Calculated properties

Crystal	Space group	Functional	Result
Zr5AuIn4	No. 123	r²SCAN	interband ε2 (0.5 eV) 60; interband ε2 (0.75 eV) 43; interband ε2 (1 eV) 32; interband ε2 (1.25 eV) 21; interband ε2 (1.5 eV) 16; interband ε2 (2 eV) 16
CoCu3Ga6	No. 156	r²SCAN	interband ε2 (3 eV) 21; interband ε2 (5 eV) 8.5
Mg8PtAg2	C2/m	r²SCAN	interband ε2 (3 eV) 6.5; interband ε2 (5 eV) 1.9
Ba3La3MgTe8	R-3m	r2SCAN+rVV10	interband ε2 (0.5 eV) 0.24; interband ε2 (0.75 eV) 0.08; interband ε2 (1 eV) 0.53; interband ε2 (1.25 eV) 0.55; interband ε2 (1.5 eV) 0.69; interband ε2 (2 eV) 0.29
Mg4InSn	No. 123	r²SCAN	interband ε2 (0.5 eV) 30; interband ε2 (0.75 eV) 12; interband ε2 (1 eV) 9.9; interband ε2 (1.25 eV) 3.8; interband ε2 (1.5 eV) 2.2; interband ε2 (2 eV) 7.3
Y5InTe4	No. 87	r2SCAN+rVV10	interband ε2 (0.5 eV) 22; interband ε2 (0.75 eV) 9.3; interband ε2 (1 eV) 7.4; interband ε2 (1.25 eV) 12; interband ε2 (1.5 eV) 12; interband ε2 (2 eV) 9.6
epsilon-NiIn	-	r²SCAN	interband ε2 (3 eV) 10; interband ε2 (5 eV) 8.1
BiNiTe	No. 156	r2SCAN+rVV10	interband ε2 (0.5 eV) 29; interband ε2 (0.75 eV) 31; interband ε2 (1 eV) 29; interband ε2 (1.25 eV) 27; interband ε2 (1.5 eV) 25; interband ε2 (2 eV) 25